Task: estimate the r2SCAN result for the Be$_3$SiB$_2$(203) surface [P4$_2$/nmc].
Answer: surface energy 1.61 J/m²

Q: What does r2SCAN give for ZrCo$_2$Ag [P3]?
A: The density is 8.81 g/cm³, the energy above competing phases is 76 meV/atom, the cohesive energy is 4.61 eV/atom and the states at Fermi level is 0.59 per eV per atom.

Task: estimate the PET-MAD, harmonic, on a structure that the potential relaxed and DFT didn't result for Ti$_2$GeO$_5$ [Imma].
Answer: lowest optical phonon at Γ (negative if imaginary) by a learned potential 14 cm⁻¹, highest phonon at Γ without the LO shift by a learned potential 766 cm⁻¹, lowest phonon among the waves that double the cell (negative if imaginary) by a learned potential 7 cm⁻¹, most imaginary phonon (negative, or 0 if there is none) by a learned potential 0 cm⁻¹, top of the phonon spectrum by a learned potential 796 cm⁻¹ and mean phonon frequency by a learned potential 369 cm⁻¹

Q: What does r²SCAN+rVV10 give for NiTiTe$_4$ [P2$_1$/m]?
A: The formation energy is -0.49 eV per atom.